DFT results

formula & theory & result \\
\hline
Si hopping along O-Si⁴⁺-O in amorphous SiO2, model E (around 33: Si-O-Si 121° and 164°) & PET-MAD (a learned potential) & energy change in the hop 1.54 eV; migration barrier 1.96 eV \\
As for Si in plane 5 (site 1, with 2 Ge and 2 Si as neighbours) at a contact of amorphous Ti0.50(Si,Ge)0.50 on Si0.5Ge0.5, sample 2 & a tunnelling model on r²SCAN (VASP, relaxed) & log10 of the contact resistivity in Ω cm² -9.54 \\
oxygen adlayer on an Os(0001) slab at +1% strain with the second metal layer replaced by Re & PET-MAD (a learned potential) & O adsorption energy at 1/4 ML -3.69 eV; O adsorption energy from 1/4 to 1/2 ML -3.25 eV; O adsorption energy from 1/2 to 1 ML -2.48 eV; upright O vibration at 1/4 ML 511 cm⁻¹ \\
As substituting for Si in plane 1 (site 1, 4 Si neighbors) at the a-Ti$_{0.33}$Si$_{0.67}$/Si interface, sample 3 & PET-MAD (a learned potential, unrelaxed) & segregation energy from the bulk -0.115 eV \\